Simulation summary

| formula | functional | remark | Rh-C distance in the transition state (breaking bond) [Å] | magnitude of the transition state's imaginary frequency (rigid slab) [cm-1] | net Bader charge on the adsorbate in the transition state [e] | zero-point correction to the forward barrier [eV] |
|---|---|---|---|---|---|---|
| decomposition of adsorbed Rh(C2H5)F5 to adsorbed RhF5 and adsorbed C2H5 on the Rh(111) surface | rev-vdW-DF2 | a much lower path may exist | 2.50 | 73 | -1.25 | -0.10 |